Calculated properties

Q: What does rev-vdW-DF2 give for Ni(CO)2 adsorbed on the Si-terminated NiSi2(111) surface pre-covered by 15.6 Ni nm⁻² (1.15 nm² cell)?
A: The shortest Ni(adsorbate)–Ni(surface) bond length is 2.35 Å, the shortest Ni-Si distance (adsorbate Ni, surface Si) is 2.51 Å, the shortest C-Ni distance (adsorbate C, surface Ni) is 1.98 Å, the Ni–C bond distance in the adsorbate is 1.84 Å and the C–O bond distance in the adsorbate is 1.17 Å.

Q: What does PBEsol give for a single rhodium adatom at an A-type step, with its square microfacet, on Ag(111) (remark: the same calculation in r2SCAN+rVV10 missed its lab check on barriers; the adatom is metastable, as it's lower once it enters or rearranges the surface)?
A: The Ea for hopping on the upper terrace is 0.101 eV, the Ea for hopping along the step foot is 0.612 eV, the step-down diffusion barrier via the hopping mechanism, relative to the upper-edge site is 0.977 eV, the Ehrlich–Schwoebel barrier for hopping (step-descent saddle energy minus terrace saddle energy) is 0.801 eV, the Ea for step descent by exchange (initial state at the upper step edge) is 0.098 eV and the Ehrlich-Schwoebel (ES) barrier, exchange mechanism, as descent saddle minus terrace saddle is -0.078 eV.

Task: estimate the LAK on r²SCAN geometries result for an O atom (bonded to 1 In and 3 Ga; 3.02 Å from the defect) at an O vacancy with one H 6.0 Å away (charge -1; as H on metal; the missing O was bonded to 1 In and 2 Ga; the metals nearest to the vacant site are In at 2.0 Å, Zn at 2.3 Å, Ga at 2.5 Å, Ga at 3.0 Å and In at 3.1 Å) in amorphous InGaZnO_x (In/Ga/Zn molar ratio 2/3/1) (remark: such values missed their lab check; a learned potential made the glass; it may ionize in a larger cell; metals trap two of the electrons, and in HSE06 such forms are almost never as stable as charge +1).
Answer: ¹⁷O quadrupolar coupling constant C_Q -2.81 MHz

Task: estimate the detailed balance with unit sticking on optB88-vdW//rev-vdW-DF2 result for Ru(acac)2(CO)2 adsorbed on Al-terminated RuAl(100) (acac: acetylacetonate) (remark: the same calculation in rev-vdW-DF2 missed its lab check on binding energies).
Answer: base-10 logarithm of the desorption rate constant in s⁻¹ at 200 °C -31.3, base-10 logarithm of the desorption rate constant in s⁻¹ at 300 °C -22.3 and base-10 logarithm of the desorption rate constant in s⁻¹ at 400 °C -15.9

Task: estimate the HSE06 on r²SCAN geometries result for an O atom (bonded to 1 Ga and 3 Zn; 3.13 Å from the defect) at an O vacancy holding two H (charge +2; as one H on metal and a hydroxyl; the missing O was bonded to 1 Ga and 3 Zn; nearest metals Ga at 1.7 Å, Zn at 2.1 Å, Zn at 2.3 Å, Zn at 2.9 Å and Ga at 3.4 Å) in amorphous Ga-Zn oxide (Ga:Zn = 1:2) (remark: such values missed their lab check; a learned potential made the glass).
Answer: ¹⁷O quadrupolar coupling constant C_Q -2.16 MHz

Task: estimate the HSE06 result for an O vacancy near the interface of nitrided SiO2 on 4H-SiC(11-20) (3.4 Å into the amorphous SiO2 from interface 1, at a site bonded to 2 Si) (remark: one site in one model).
Answer: integrated spin density in charge state 0 0.00 Bohr magnetons and minimum silicon–silicon separation across the vacancy in the 0 charge state 2.46 Å

Q: What does RPBE//rev-vdW-DF2 give for the decomposition of adsorbed Rh(cyclo[C(CHCH3)CHCHCHCH])(1,3-cyclohexadiene) to adsorbed Rh(1,3-cyclohexadiene) and adsorbed cyclo[C(CHCH3)CHCHCHCH] on the (111) surface of rhodium (chd: 1,3-cyclohexadiene) (remark: an adsorbate's ring lies on the surface, and has nearly left its metal)?
A: The barrier height from the adsorbed reactant to the transition state is 0.57 eV.

Task: estimate the harmonic transition-state theory on optB88-vdW//rev-vdW-DF2 result for the reaction CH2CCH2* → CH2CCH* + H* on Co(0001) (remark: the same calculation in rev-vdW-DF2 missed its lab check on barriers; the saddle is mainly another motion than the bond's breaking).
Answer: lg(k_rev/s⁻¹) at 300 °C, site-normalised, unit coverages 4.2 and common logarithm of the reaction probability per molecule striking the surface from the gas at 300 °C 0.0